{"formula": "gaseous GaH2(OSiMe3)", "case": "name: dihydrido(trimethylsiloxo)gallium", "xc": "ωB97X-D3(BJ)", "center-to-ligand Ga-H separation [Å]": 1.564, "Ga–O distance [Å]": 1.778, "bond angle ∠(H–Ga–H) [°]": 128, "smallest H–Ga–O bond angle [°]": 115, "widest angle at gallium between Ga–H and Ga–O bonds [°]": 117}
{"formula": "Nb–Bi pair (neutral atoms, isolated)", "case": "lowest-energy electronic solution found, vs. two non-interacting atoms", "xc": "scalar-relativistic Hartree-Fock", "remark": "not checked against measurements; lacks spin-orbit coupling, which matters here", "pair potential V(r) at r = 1.1 Å [eV]": 204.2, "pair potential V(r) at r = 1.2 Å [eV]": 139.3, "pair potential V(r) at r = 1.3 Å [eV]": 96.12, "pair potential V(r) at r = 1.4 Å [eV]": 66.68, "pair potential V(r) at r = 1.5 Å [eV]": 46.05, "pair potential V(r) at r = 1.6 Å [eV]": 31.54}
{"formula": "monoclinic HfO2", "sg": "P21/c", "case": "La on Hf's site next to interstitial H, charge -1, spin 1/2, about C1 symmetry, nucleus: Hf with 7 O at 2.07 to 2.27 Å, 3.15 Å from the atom with the most spin", "xc": "r2SCAN on HSE06 geometries", "remark": "hardly checked against measurements for such a metal; this charge is never the stable one; the orbital term is left out, and may be large; the isotropic part lacks core polarization", "A_iso(¹⁷⁷Hf) [MHz]": -26.3, "¹⁷⁷Hf anisotropic hyperfine parameter b (A∥ = a + 2b) [MHz]": 5.76}
{"formula": "reaction TaOI2(g) + e⁻ → TaOI⁻(g) + I(g)", "xc": "B2GP-PLYP-D3(BJ)//ωB97X-D3(BJ)", "remark": "not checked against measurements; includes a large, rough spin-orbit shift", "thermodynamic energy threshold E_thr at 0 K [eV]": 2.05}
{"formula": "reaction TiNBr* + H* → TiN* + HBr* on N/Ti-terminated TiN(100)", "xc": "harmonic transition-state theory on rev-vdW-DF2", "remark": "this method missed its lab check on barriers; freeing the products takes more than this barrier; only an estimate, as no saddle converged; a reactant or product has no intact minimum", "log10 of the site-normalized forward rate constant in s⁻¹ at unit coverages, 200 °C": -8.8, "log10 of the site-normalized forward rate constant in s⁻¹ at unit coverages, 300 °C": -5.0, "log10 of the site-normalized forward rate constant in s⁻¹ at unit coverages, 400 °C": -2.4}
{"formula": "a free-standing (11-20) film of 5 cation layers cut from hexagonal (P-3m1) La2O3", "case": "indexed on a 3.9 × 3.9 × 6.1 Å cell, bare", "xc": "r2SCAN+rVV10", "remark": "not checked against measurements; the k-mesh can miss a band edge", "depth of the bulk conduction band minimum below the mean vacuum level of the two faces [eV]": 0.17}
{"formula": "amorphous SiO2 with a monoclinic HfO2(001) overlayer", "case": "O vacancy (charge 0; 0.2 Å into the monoclinic HfO2 from the interface; nearest its centre are Si at 1.4 Å, O at 1.9 Å and Hf at 2.2 Å) in a stack", "xc": "PBEsol on HSE06 geometries", "remark": "atoms' shifts narrowly missed their lab check; one small model of the interface", "Si 2p ΔBE due to the defect (initial state, single atom, r = 1.4 Å from the defect centre) [eV]": -0.74, "O 1s ΔBE due to the defect (initial state, single atom, r = 1.9 Å from the defect centre) [eV]": 0.16, "Hf 4f ΔBE due to the defect (initial state, single atom, r = 2.2 Å from the defect centre) [eV]": -0.06, "Hf 4f ΔBE due to the defect (initial state, single atom, r = 2.5 Å from the defect centre) [eV]": -0.33, "O 1s ΔBE due to the defect (initial state, single atom, r = 2.6 Å from the defect centre) [eV]": 0.03, "O 1s ΔBE due to the defect (initial state, single atom, r = 2.7 Å from the defect centre) [eV]": -0.28}
{"formula": "F⁻-induced Si–O bond scission in the SiO2 model cluster Si(OSiH3)2(OH)-OSiH3 in water", "case": "3 additional explicit H₂O, etchant at 1 mol L⁻¹, associative reaction path", "xc": "LC-ωPBE-D3(BJ)/SMD//B3LYP-D4", "remark": "this method missed its lab check; the change with temperature is unreliable", "common logarithm of the transition-state theory (TST) rate per bond per second in 1 molar etchant at 80 °C": -1.6}
{"formula": "cyclo[CH2CH2CH2CH2CH2] adsorbed on Hf/N-terminated HfN(100)", "xc": "rev-vdW-DF2", "remark": "the program warned about an electronic state", "maximum C-C bond length within the adsorbate [Å]": 1.55}
{"formula": "Si adatom on the Rh(111) surface with an initial CO areal density of 7.9 nm⁻²", "case": "1.01 nm² of surface per periodic cell", "xc": "rev-vdW-DF2", "remark": "this method missed its lab check on clean surfaces", "energy of formation from SiH4(g) and H2(g) [eV]": -0.91, "change in adsorption energy relative to the clean surface (positive = weaker binding) [eV]": 0.58}
{"formula": "WAlB", "sg": "Cmcm", "case": "r2SCAN structure, axes c < a < b", "xc": "PBEsol + Boltzmann transport with a constant mean free path", "remark": "the same calculation in r2SCAN missed its lab check; a component's sign depends on the scattering that is assumed; so anisotropic that a polycrystal's value can lie far from the mean", "ordinary RH at 295 K (H ∥ a, low-field limit, negative if electron-like) [×10⁻¹⁰ m³/C]": -11.3, "295 K ordinary Hall coeff. (low field, B along b, − for electrons, + for holes) [×10⁻¹⁰ m³/C]": -5.71, "weak-field ordinary Hall constant at 295 K for a c-axis field (positive if hole-like) [×10⁻¹⁰ m³/C]": -8.59, "orientation-averaged normal Hall coefficient at 295 K (low field, negative for n-type conduction) [×10⁻¹⁰ m³/C]": -8.53}
{"formula": "amorphous indium gallium zinc oxide with an atomic ratio of In:Ga:Zn = 4:1:1", "case": "In atom (with a share of the trapped electrons; neighbours O at 2.06, 2.10 and 2.16 Å; nearest metal In at 2.90 Å; 3.69 Å from the defect) at an O vacancy holding one H (charge -1; as H on metal; the missing O was bonded to 4 In; nearest metals In at 1.8 Å, In at 2.0 Å, In at 2.6 Å, In at 2.8 Å and In at 3.4 Å)", "xc": "r²SCAN", "remark": "such values missed their lab check, which had only other elements; a learned potential made the glass; it may ionize in a larger cell; metals trap two of the electrons, and in HSE06 such forms are almost never as stable as charge +1", "¹¹⁵In quadrupolar coupling constant C_Q [MHz]": 109, "η (EFG)": 0.35}